Computed values

compound	system	method	remark	result
reaction Al(CH3CH(CH2)CH3)2(hfac)* → Al(CH3CH(CH2)CH3)2* + hfac* on Al/Cu-terminated θ-CuAl2(101)	hfac: hexafluoroacetylacetonate	r2SCAN+rVV10//rev-vdW-DF2	this method puts whole depositions too far uphill; the surface itself rearranges	reaction energy E_rxn, non-interacting separate adsorbates 0.41 eV
Zn2SiO4 in non-crystalline form	reaction Zn-O + HF → Zn-F + H-O of one molecule with one Zn-O bond, one representative scissile bond (2.05 Å), attacked Zn centre bound to 4 O, leaving-group O bound to 1 Si and 2 Zn at 104° and 116° to the scissile bond	r2SCAN on r2SCAN+rVV10 geometries	the same calculation in r2SCAN+rVV10 missed its lab check on reaction energies; a learned potential made the glass; other bonds change too; the search is unsure in glasses with a metal	energy change on reaction, starting from the free gas and the gas-free glass (negative when favoured) 0.86 eV
surface reaction COH_ads → OH_ads + C_ads at the Al/Co-terminated (110) surface of CoAl	-	rev-vdW-DF2	not checked against measurements	reaction energy E_rxn, non-interacting separate adsorbates -0.38 eV
*SiHF3 → *SiF3 + *H over Rh(100)	-	optB88-vdW//rev-vdW-DF2	not checked against measurements	reaction energy E_rxn, non-interacting separate adsorbates -1.30 eV
N2O(ad) → N2(ad) + O(ad) on EtCp/Mo(110) (EtCp precoverage 2.3 × 10¹⁴ cm⁻²)	in-plane cell area 1.75 nm²	optB88-vdW//rev-vdW-DF2	not checked against measurements; an adsorbed state may be short-lived; it may split as it lands	reaction energy E_rxn, non-interacting separate adsorbates -2.62 eV
dissociation of Al(Me-amd)Cl* into Al(Me-amd)* and Cl* on Al/Ru-terminated RuAl(110)	Me-amd: N,N'-dimethylacetamidinate	RPBE//rev-vdW-DF2	this method puts whole depositions too far uphill	reaction energy E_rxn, non-interacting separate adsorbates -0.23 eV
reaction CH3C(CH2)CH2* → tmm* + H* on Al/Cu-terminated η2-CuAl(001) (axes b < c < a)	tmm: trimethylenemethane	RPBE//rev-vdW-DF2	not checked against measurements	reaction energy E_rxn, non-interacting separate adsorbates -0.14 eV
the reaction Al(CH3)3Br* → Al(CH3)3* + Br* on Al-terminated D023-ZrAl3(110)	-	optB88-vdW//rev-vdW-DF2	this method puts whole depositions too far uphill	reaction energy E_rxn, non-interacting separate adsorbates -0.58 eV
(100) surface of Si0.5Ge0.5 in the 2×1 reconstruction with one H at each end of every dimer	etch step (*Ge)(*Si)(*SiH)GeH + F2(g) → (*Si)(*SiH)GeHF + *GeF (F2 breaking the Ge-Ge back bond), Ge bound before reaction to one H (1.54 Å), two Si (2.40 and 2.46 Å) and another Ge (2.44 Å), of which the 2.44 Å bond breaks, 1.22 nm² in-plane cell	rev-vdW-DF2//r2SCAN+rVV10	not checked against measurements; one random arrangement of the alloy	reaction energy ΔEr (product relative to isolated reactants) -5.28 eV
Si4O5N2 in non-crystalline form	reaction Si-N + HCl → Si-Cl + H-N of one molecule with one Si-N bond, N bound to 3 Si is displaced from Si with 1 O and 3 N ligands, at a single representative 1.71 Å bond forming Si–N–Si angles of 113° and 119°	rev-vdW-DF2 on r2SCAN+rVV10 geometries	the same calculation in r2SCAN+rVV10 missed its lab check on reaction energies; a learned potential made the glass; the attacked bond doesn't fully break	energy change on reaction, starting from the free gas and the gas-free glass (negative when favoured) 1.14 eV
surface step Al(acac)(CH3)2* → Al(acac)(CH3)* + CH3* over Ru(10-11)	acac: acetylacetonate	r2SCAN+rVV10//rev-vdW-DF2	this method puts whole depositions too far uphill	reaction energy E_rxn, non-interacting separate adsorbates -0.62 eV
hydrogen-covered (0001) surface of 4H-SiC	reaction Cl(g) + H* → HCl(g) (abstraction by a radical) at a surface Si atom, in-plane supercell area of 0.98 nm²	HSE06-D3(BJ)//r2SCAN+rVV10 with a CCSD(T) cluster correction	not checked against measurements	energy of the separated products relative to the separated reactants -0.42 eV; reaction energy ΔEr before product desorption, referenced to the separated reactants -0.57 eV; ΔE_des (gaseous product) 0.15 eV